crystal, symmetry, system, functional, remark, result
zinc-blende InP, F-43m, "vacancy of In, charge 0, spin 1/2, about Cs symmetry, nucleus: In with 3 P at 2.59 to 2.60 Å, with the most spin", HSE06, "a lower, rearranged state exists; the state is in doubt", N↑ − N↓ in the atom's Voronoi cell 0.370 electrons; s-orbital spin population in the atom's PAW sphere 0.145 electrons; local p-channel spin population (PAW-sphere projection) 0.157 electrons; d-projected spin magnetization within the atom's PAW sphere -0.002 electrons
one Ne atom on free-standing monolayer 1H-MoS2 with O in place of one S of the upper face, -, -, rev-vdW-DF2 on r²SCAN+rVV10 geometries, "r2SCAN+rVV10 missed its lab check on the few such cases measured; bonds of the sheet break open; new bonds form within the sheet; assumes that the spin changes freely; partly strain, at r2SCAN+rVV10's lattice constant", barrier to pass through the sheet from its physisorption well on the upper side 8.48 eV
bare β-Si3N4 (0001) surface, -, "surface Si atom (bonded to 3 N, and to O of the adsorbate; 0.2 Å below the adsorbate-free surface's top heavy atom; one of 2 alike) beside reacted acetylacetone (enol) (split into C5H7O2 (on N and Si) and H (on N)), θ = 0.67 nm⁻²", PBEsol ΔSCF on r²SCAN+rVV10 geometries, "its lab check passed, but had no case like this; the surface is metastable, as it has a lower form; other products may be lower", binding energy Eb of the silicon 2p3/2 level with respect to the vacuum level of the surface without adsorbates (calibrated to one measured line) 107.39 eV; Si 2p3/2 chemical shift referenced to the substrate's own Si 2p3/2 line 0.67 eV
gaseous OH, -, name: hydroxyl radical, CCSD(T)//ωB97X-D3(BJ), -, electron affinity (adiabatic) 1.78 eV
the reaction CNH2* → CNH* + H* on Si-terminated CoSi2(111), -, -, harmonic transition-state theory on r²SCAN+rVV10//rev-vdW-DF2, the same calculation in rev-vdW-DF2 missed its lab check on barriers, log₁₀ of the forward rate constant kf (s⁻¹) at 200 °C 1.5; log₁₀ of the forward rate constant kf (s⁻¹) at 300 °C 3.5; log₁₀ of the forward rate constant kf (s⁻¹) at 400 °C 5.0; base-10 logarithm of the per-site reverse rate constant in s⁻¹ at 300 °C and unit coverages 1.3
fragmentation of adsorbed Al(CH3)3I into Al(CH3)2I and CH3 adspecies on Al-terminated Al3Ti(110), -, -, r²SCAN+rVV10//rev-vdW-DF2, this method puts whole depositions too far uphill; an adsorbate has partly split, "energy change of the surface reaction, each species adsorbed on its own -0.38 eV"
gas-phase ligand exchange Si(CH3)3(N(CH3)2) + AlH3 → SiH(CH3)3 + AlH2(N(CH3)2), -, -, ωB97X-D3(BJ), -, "entropy of activation at 298 K with respect to the free reactants (singlet channel, 1 bar standard state) -184.5 J/(mol K); zero-point energy correction to the activation enthalpy from separated reactants (singlet pathway) 17.2 kJ/mol"
rocksalt MgO, -, "As at an interstitial site, in the energetically most favorable arrangement on its migration route", HSE06, not checked against measurements, "relaxation volume in charge state -1 with the Fermi level at the valence band maximum 40.4 Å3; trace of the relaxation volume tensor for q = -1, EF at the CBM 30.1 Å3"
W3 cluster adsorbed on monolayer WSe2, -, adsorbed without reacting with the surface, PBEsol, the same calculation in r2SCAN+rVV10 missed its lab check, energy of the heaped or upright form less the flat-lying form 0.01 eV
In2O3 in the amorphous phase, -, "O atom (bonded to 4 In; 2.69 Å from the defect) at an O vacancy holding two H (charge 0; as two H on metals; the missing O was bonded to 4 In; nearest metals In at 1.8 Å, In at 2.4 Å, In at 2.5 Å, In at 3.1 Å and In at 3.7 Å)", HSE06 on r²SCAN geometries, such values missed their lab check; a learned potential made the glass, ¹⁷O quadrupolar coupling constant C_Q -1.63 MHz
Hf2Si2O5N2 glass, -, "reaction Si-O + H2O → Si-OH + H-O of one molecule with one Si-O bond, attack on Si bonded to 3 O and 1 N, cleaving one typical 1.59 Å bond to O that bridges 2 Si at 171°", PBE0-D3(BJ) on r²SCAN+rVV10 geometries, the same calculation in r2SCAN+rVV10 missed its lab check on reaction energies; a learned potential made the glass; other bonds change too; the search is unsure in glasses with a metal; the attacked bond doesn't fully break, "ΔrE relative to the infinitely separated molecule and glass, negative if exoergic 0.88 eV"
amorphous In-Ga-Zn oxide (In:Ga:Zn = 2:1:2), -, "In atom (bonded to 6 O; 3.85 Å from the defect) at an O vacancy holding one H (charge -1; as H on metal; the missing O was bonded to 2 Ga and 1 Zn; nearest metals Zn at 1.7 Å, Ga at 1.8 Å, Ga at 2.6 Å, Zn at 2.9 Å and In at 3.2 Å)", r2SCAN, "such values missed their lab check, which had only other elements; a learned potential made the glass; it may ionize in a larger cell; metals trap two of the electrons, and in HSE06 such forms are almost never as stable as charge +1; includes a lasting rearrangement of the glass", nuclear quadrupole interaction constant C_Q(¹¹⁵In) -141 MHz; η (EFG) 0.25